First-principles data

beta-Si₃N₄ (space group P6₃/m, #176), palladium on the silicon site (Pd(Si)), charge -3, spin 1/2, about C1 symmetry, nucleus: N with 3 Si at 1.72 to 1.77 Å, 4.73 Å from the atom with the most spin by HSE06 hybrid DFT -> ¹⁴N principal hyperfine coupling constant (smallest in magnitude) 3.40 MHz, principal component of A(¹⁴N) with the second-largest magnitude 3.47 MHz, principal ¹⁴N hyperfine coupling constant of largest magnitude 5.05 MHz, core-polarization correction to the ¹⁴N Fermi-contact hyperfine coupling -0.42 MHz
h-BN (space group P6₃/mmc, #194), antisite nitrogen on the boron sublattice adjacent to a vacancy on the boron sublattice (N(B)–V(B)), at the measured lattice, charge -2, spin 1/2, about C1 symmetry, nucleus: N with 3 B at 1.43 to 1.46 Å, 2.85 Å from the atom with the most spin by HSE06 hybrid DFT -> ¹⁴N principal hyperfine coupling constant (smallest in magnitude) -0.74 MHz, principal component of A(¹⁴N) with the second-largest magnitude -1.17 MHz, principal ¹⁴N hyperfine coupling constant of largest magnitude 4.10 MHz, core-polarization correction to the ¹⁴N Fermi-contact hyperfine coupling -1.69 MHz
wurtzite GaN (space group P63mc), interstitial Mo, charge +2, spin 1, about Cs symmetry, nucleus: N with 4 Ga at 1.99 to 2.06 Å and 1 Mo at 2.25 Å, 2.25 Å from the atom with the most spin, mean of 2 alike by HSE06 hybrid DFT -> ¹⁴N principal hyperfine coupling constant (smallest in magnitude) 0.16 MHz, principal component of A(¹⁴N) with the second-largest magnitude 0.57 MHz, principal ¹⁴N hyperfine coupling constant of largest magnitude 4.22 MHz, core-polarization correction to the ¹⁴N Fermi-contact hyperfine coupling -1.17 MHz
AlN, calcium on the aluminum site adjacent to a hydrogen interstitial defect (Ca(Al)–Hᵢ), charge -1, spin 1/2, about Cs symmetry, nucleus: N with 4 Al at 1.88 to 1.92 Å, 2.16 Å from the atom with the most spin by HSE06 hybrid DFT (remark: this charge is never the stable one) -> ¹⁴N principal hyperfine coupling constant (smallest in magnitude) 7.13 MHz, principal component of A(¹⁴N) with the second-largest magnitude 7.16 MHz, principal ¹⁴N hyperfine coupling constant of largest magnitude 15.4 MHz, core-polarization correction to the ¹⁴N Fermi-contact hyperfine coupling -2.38 MHz